When Si(nPr)(OMe)3 adsorbed on dried amorphous SiO2, with strained, exposed Si and 1.4 free OH per nm² (coverage 0.69 per nm², intact) is calculated with r²SCAN+rVV10 (remark: this method missed its lab check; one small patch, and a learned potential made the glass; the surface is metastable, as it has a lower form), the adsorption energy (negative if bound) is -2.10 eV.
When the asymmetric 52.2° grain boundary (3 -4 0)/(2 -11 10) (Σ75) in fluorite CoSi2 is calculated with DFT-r2SCAN, the r<sub>max</sub> of the interstitial voids (to the nearest nucleus) is 2.35 angstrom.
We ran ωB97M-V/C-PCM//B3LYP-D4 on the Si-Sn bond-breaking step in wet etching of SiGeSn (modeled by the SiF<sub>3</sub>-SnH<sub>3</sub> cluster) by liquid water (3 further explicit waters, in pure water, associative path) (remark: this method missed its lab check) and found that its ΔG of the reactant complex vs. separated reactants (25 °C) is 23.6 kJ mol⁻¹, its ΔG‡(TS1) vs. separated reactants (Si–O formation, 25 °C) is 33.2 kJ mol⁻¹, its Gibbs free energy of the first intermediate (adduct) relative to the separated reactants at 25 °C is 23.9 kJ mol⁻¹, its relative Gibbs energy of the adduct INT2 (25 °C, separated reactants as zero) is 26.3 kJ mol⁻¹, its TS3 free energy vs. free reactants (Si-Sn bond rupture, 25 °C) is 66.6 kJ mol⁻¹ and its G(Int3) − G(separated reactants) at 25 °C (Int3: bond cleaved, new group on the centre) is 41.7 kJ mol⁻¹.
When sulfur incorporated substitutionally at one site in the highest atomic plane of the stepped molybdenum (321) surface is calculated with RPBE on rescaled rev-vdW-DF2 geometries (remark: the same calculation in rev-vdW-DF2 missed its lab check on pure metals), the energy to replace one molybdenum atom with sulfur, using gaseous H<sub>2</sub>S minus H<sub>2</sub> as the source and solid molybdenum as the sink is -2.01 eV and the impurity segregation energy, E(this site) − E(same site type 4.0 Å deep) is -3.85 eV.